{"compound": "triclinic Ca₃Sn₂GeTe₆", "space_group": "P1", "method": "OFR2", "remark": "doubtful: it includes the strain energy of another functional's geometry", "heat of formation [eV per atom]": -0.97}
{"compound": "tetragonal W₄PdSi₅", "space_group": "P4/mmm", "method": "MS-B86bl", "density of states within about 0.2 eV of the Fermi energy [states/eV per atom]": 0.682}
{"compound": "cubic ScAlF₆", "space_group": "Fm3̄m", "system": "in the YAlF₆ lattice", "method": "r2SCAN", "remark": "without LO-TO splitting", "top zone-centre optical mode [cm-1]": 559}
{"compound": "tetragonal Hf₂Pd", "space_group": "I4/mcm", "method": "PBEsol", "theoretical E_gap [eV]": 0.00}
{"compound": "Ga3AlP3Sb", "space_group": "R3m", "method": "r2SCAN+D3(BJ)", "CBM effective mass [m_e]": 0.18}
{"compound": "trigonal Cu₂Ga₃", "space_group": "P3̄m1", "method": "r2SCAN", "lowest optical phonon frequency at Γ (imaginary shown as negative) [cm-1]": 85.51}
{"compound": "hexagonal Mn₃Ge", "system": "ε_biax = +2.4% in the (0001) plane", "method": "HISS", "lowest optical phonon frequency at Γ (imaginary shown as negative) [cm-1]": 66.66}
{"compound": "orthorhombic RhAsSe", "space_group": "Pca2₁", "method": "PBEsol", "remark": "without LO-TO splitting", "top zone-centre optical mode [cm-1]": 284}
{"compound": "rhombohedral potassium calcium iodide", "space_group": "R3̄", "method": "HSE06", "average volume per atom [Å3/atom]": 46.1}
{"compound": "orthorhombic CsRb₃Br₃I", "space_group": "Amm2", "method": "r2SCAN+D3(BJ)-ATM", "CBM effective mass [m_e]": 0.38}
{"compound": "YSi2", "space_group": "I4/mmm", "method": "HSE03", "theoretical E_gap [eV]": 0.00, "lab value": "YSi2 (phase not stated): band gap 0 eV (metallic, no gap)"}
{"compound": "tetragonal Mg₂Sc₂Ag₃Zn", "space_group": "P4̄m2", "method": "HSE06", "density of states within about 0.2 eV of the Fermi energy [states/eV per atom]": 0.534}
{"compound": "cubic Ni₇Ge", "space_group": "Fm3̄m", "system": "ε_biax = +2.4% in the (001) plane", "method": "MS1", "density of states within about 0.2 eV of the Fermi energy [states/eV per atom]": 0.817, "spin polarisation near the Fermi level [%]": -58.46, "largest on-site spin moment [Bohr magnetons]": 0.938}
{"compound": "Mg2CuGaTe4", "space_group": "I-42m", "method": "BEEF-vdW", "CBM effective mass [m_e]": 0.12}
{"compound": "Cd2Al2O5", "space_group": "R3m", "method": "PBEsol", "bulk modulus B [GPa]": 154}
{"compound": "trigonal Ti₃S₂Se₄", "space_group": "P3m1", "system": "ε_biax = -1% in the (0001) plane", "method": "rVV10", "average volume per atom [Å3/atom]": 21.3}
{"compound": "rhombohedral HgMg₃S₃Se", "space_group": "R3m", "method": "r2SCAN", "average volume per atom [Å3/atom]": 24.4}
{"compound": "cubic MgHfRuAu", "space_group": "F4̄3m", "method": "r2SCAN", "average volume per atom [Å3/atom]": 17.0}
{"compound": "A15 V3Ge", "space_group": "Pm-3n", "method": "AM05", "heat of formation [eV per atom]": -0.39, "lab value": "formation enthalpy -141.2 kJ/mol (cubic, 298 K)"}
{"compound": "monoclinic Ag₂LaYSe₄", "space_group": "P2/m", "system": "in the Na₂LaYSe₄ lattice", "method": "HSE06", "theoretical E_gap [eV]": 2.52}
{"compound": "cubic CrMn₂Ni", "space_group": "Fm3̄m", "method": "PBEsol+SOC", "remark": "doubtful", "total magnetic moment per atom [μB/atom]": 1.02}
{"compound": "monoclinic Al₂Ga₂TeSSe₄", "space_group": "Pm", "method": "TASK", "CBM effective mass [m_e]": 0.23}
{"compound": "hexagonal HfCu₂", "space_group": "P6/mmm", "system": "ε_biax = +2.25% in the (0001) plane", "method": "PBEsol", "remark": "without LO-TO splitting", "top zone-centre optical mode [cm-1]": 221}
{"compound": "MoCuAl2", "space_group": "P4/mmm", "method": "HSE06", "lowest optical phonon frequency at Γ (imaginary shown as negative) [cm-1]": 170.9}